With HSE06 on r²SCAN geometries, we obtain for a Zn atom (bonded to 5 O; 2.30 Å from the defect) at interstitial H (charge -1; as a hydroxyl; nearest metals Zn at 2.3 Å, Ga at 2.3 Å, In at 2.5 Å, Ga at 2.8 Å and In at 2.8 Å) in InGaZnO4 quenched into the amorphous state at 3 K ps⁻¹ (remark: such values missed their lab check; a learned potential made the glass; it may ionize in a larger cell; metals trap two of the electrons, and in HSE06 such forms are almost never as stable as charge +1) a quadrupole coupling C_Q of ⁶⁷Zn of -27.1 MHz.